First-principles data

Ta3V7Ge6 (P-62m), +1.5% biaxial strain in the (10-10) plane by optB86b-vdW → calculated band gap 0.00 eV
V$_2$Nb$_2$MoC$_5$ (R$\bar{3}$m, rhombohedral) by DFT-LDA → formation energy -0.45 eV per atom
pyrite iron disulfide by BLYP → calculated smallest direct gap 0.406 eV
SnGe6Si (Cm) by DFT (PBEsol) → calculated band gap 0.00 eV
Sn$_3$SiGe$_4$ (P$\bar{4}$3m, cubic), -0.8% equibiaxial strain in (001) by GFN1-xTB (tight binding) → energy relative to the unstrained cell 0.860 meV/atom, mean in-plane stress, positive in tension -0.649 GPa
HgGeN$_2$ (P3m1, trigonal) by DFT (PBEsol) → density 9.110 g/cm³, mean distance to the nearest neighbour 1.943 Å, lattice constant a 3.272 Å, lattice constant c 5.923 Å, mean distance from the Hg site to its 4 nearest neighbours 2.243 Å
Zr$_3$Si$_3$N$_8$ (R$\bar{3}$m, rhombohedral), in the Zr$_3$Ge$_3$N$_8$ lattice by HSE06@PBE → calculated band gap 2.37 eV
Mg$_3$ZnO$_4$ (P4/mmm, tetragonal), P = 20 GPa by PBE0+D3(BJ)-ATM → calculated smallest direct gap 7.041 eV
ZnO (F-43m) by HSE06 hybrid DFT → calculated band gap 2.39 eV [observed: band gap = 3.27 eV (zinc blende)]
MgSnZn2O4 (P-42m) by DFT (PBE) → density 5.021 g/cm³, mean distance to the nearest neighbour 2.057 Å, lattice constant a 4.851 Å, lattice constant c 4.747 Å, mean distance from the Sn site to its 4 nearest neighbours 2.249 Å
zincblende aluminum arsenide (F$\bar{4}$3m, cubic), -1% equibiaxial strain in (001) by GFN1-xTB (tight binding) → lowest optical phonon at the zone centre (negative if imaginary) 342.0 cm⁻¹
Hg$_6$SeTe$_5$ (P2/m, monoclinic) by DFT (PBEsol) → density of states within about 0.4 eV of the Fermi level 0.412 states/eV per atom
NbPtNi$_2$Si$_4$ (Pm, monoclinic) by revTPSS (remark: doubtful: it includes the strain energy of another functional's geometry) → formation energy -0.45 eV per atom
BiTe (bismuth monotelluride) (R$\bar{3}$m, rhombohedral), +1% equibiaxial strain in (0001) by WC → density of states within about 0.2 eV of the Fermi level 0.650 states/eV per atom
InB5AsSb5 (Cm) by PET-OMAD-S (machine-learned potential) → lowest optical phonon at the zone centre (negative if imaginary) 49.16 cm⁻¹
K$_4$SnS$_4$ (P$\bar{4}$3m, cubic) by DFT (PBE) → static dielectric constant 10.3
In3Al2GaSe6, sheet, on the lattice of In3Al2GaS6 by DFT (PBEsol) (remark: doubtful) → ionization potential 5.53 eV
Y$_3$Sc$_2$GaN$_6$ (P3m1, trigonal) by DFT (PBEsol) → formation energy -1.60 eV per atom
LiSbO$_2$ (P3m1, trigonal) by r²SCAN+D3(BJ) (remark: doubtful: it relaxed to a cell whose proportions differ from the given one's by over 8%) → formation energy -1.46 eV per atom
CdTeMoO$_6$, nanosheet by PBE0@PBE → ionization potential 9.26 eV
Li4Fe2SiGe (P-3m1) by DFT (PBE) → net magnetic moment 0.00 μB per atom
NaLaPd10 (P6/mmm) by DFT (PBEsol) → density 9.650 g/cm³, mean distance to the nearest neighbour 2.716 Å, lattice constant a 5.278 Å, lattice constant c 8.746 Å, mean distance from the La site to its 6 nearest neighbours 3.047 Å
Sc$_2$InAlN$_4$ (R$\bar{3}$m, rhombohedral) by PET-OMat-S+D3(BJ) (machine-learned potential) → lowest optical phonon at the zone centre (negative if imaginary) 117.0 cm⁻¹
zinc-blende GaAs (F-43m), -1.2% biaxial strain in the (110) plane by DFT (PBE) → calculated smallest direct gap 0.232 eV [observed: unstrained GaAs (F-43m): band gap = 1.43 eV (bulk)]